Rh5PtNi4 in P3m1, -2.4% uniaxial strain along [0001] by HSE06 (remark: doubtful: the cells may be in different spin or electronic states, so their differences needn't come from the stated change) → D(E) averaged from about 0.2 eV below to about 0.2 eV above E_F 0.479 states/eV per atom, spin polarization ratio near the Fermi energy 7.03 %, max. atomic spin moment m_s 1.248 μB, total energy per atom referenced to zero strain 4.951 meV atom⁻¹